Simulation summary

Compound; Symmetry; Case; Functional; Remark; Result
SnSr4Te5; R-3m; -; HSE; -; calculated E_gap 2.0 eV
ScCu2Ga; P4/mmm; -; SCAN; -; "density of states N(E) averaged over approximately E_F ± 0.2 eV 0.394 states/eV per atom; mean Fermi speed 5.838 10⁵ m/s"
Z-phase CrTaN; -; +1% biaxial strain in the (100) plane, other dimensions held; GGA-PBEsol; without LO-TO splitting; top zone-centre optical mode 573 cm^-1
Ni3Si (trinickel silicide); Pm-3m; -; MACE-MPA-0 (machine-learned potential); -; min. optical phonon freq. at Γ (imag. as negative) 166.5 cm^-1
Zr4PN3; Pm-3m; -; PET-OMAD-S (machine-learned potential); -; "polycrystalline shear wave velocity 3.936 km/s; Debye temperature from elastic constants 548.7 K"
Pb3S2BrCl; Cm; -; GGA-PBEsol; -; B_0 19 GPa
SrRaSTe; R3m; +1% uniaxial strain along [0001]; GGA-PBEsol; without LO-TO splitting; top zone-centre optical mode 176 cm^-1
Ca2CuB; R3m; -; SevenNet-l3i5 (machine-learned potential); without LO-TO splitting; top zone-centre optical mode 373 cm^-1
BeAg2SnTe4; I-42m; -; TPSS; doubtful: it includes the strain energy of another functional's geometry; ΔE_f -0.1 eV atom⁻¹
Cu2Ti2C; R-3m; -; MACE-MPA-0 (machine-learned potential); -; min. optical phonon freq. at Γ (imag. as negative) 87.51 cm^-1
Mg3TiRh4; P4/mmm; -; HISS; -; calculated E_gap 0.0 eV
Ba2SrMg2Sb4; C2/m; -; GAM; -; mean atomic volume 36 Å3/atom